Simulation summary

Compound  Space group  Functional  Remark  Formation energy per atom [eV atom⁻¹]  expt.
orthorhombic CaF2 (calcium fluoride)  #58  DFT-PBEsol  -  -3.9  CaF2 (Fm-3m): formation enthalpy = -1225.9 kJ/mol (298 K)
trigonal Cd6S5Se  #157  DFT-r2SCAN  -  -0.8  -
dolomite-type MgSrC2O6  -  MACE-MPA-0+D3(BJ) (machine-learned potential)  -  -2.4  -
rhombohedral GaYF6  #148  DFT-r2SCAN  -  -3.7  -
tetragonal Ga4V2Ca  #139  r²SCAN-L  -  -0.3  -
trigonal YLi3Sb2  #164  WC  -  -0.9  -
tetragonal Sn2NiMn5N2  #139  DFT-PBEsol  doubtful  -0.3  -
2H delafossite copper gallium oxide  -  revTPSS  doubtful: it includes the strain energy of another functional's geometry  -1.3  -
monoclinic BiTl2YSe3S  #6  DFT-r2SCAN  -  -1.1  -
orthorhombic GaTi3B  #63  PET-OMAD-S (machine-learned potential)  -  -0.5  -
tetragonal AgCuAu2Sc2  #139  r²SCAN+SOC  -  -0.6  -
cubic AgCu4Y  #216  MS2  -  -0.2  -
monoclinic Ca5SrS2Se4  #12  DFT-PBEsol  -  -2.1  -
In2Al3GaAs4P2  Cm  DFT-PBEsol  -  -0.3  -
orthorhombic GaZnCaSr  #38  DFT-HSE06  doubtful: it includes the strain energy of another functional's geometry  -0.3  -
rhombohedral BiIrLiAsO6  #146  DFT (LDA)  -  -1.5  -